Computed values

baddeleyite-type hafnium oxide, boron substituting for hafnium (B_{Hf}), net spin 2 μB at charge +1 and 1 μB at charge 0 by HISS (remark: it has rearranged away from the named sites; the same atoms are lower as another defect; such values missed their lab check) -> vertical transition energy for radiative electron capture, initial charge state +1 4.09 eV
4H-silicon carbide, titanium interstitial defect (Tiᵢ), net spin 2 μB at charge +2 and 3 μB at charge +1 by r²SCAN (remark: such energies were too low in their lab check) -> vertical transition energy for radiative electron capture, initial charge state +2 0.80 eV, vertical photoionisation energy for electron release from charge state +1 1.46 eV, vertical emission energy for radiative hole capture at charge state +1 1.14 eV, vertical valence-band-to-defect transition energy, initial charge +2 1.80 eV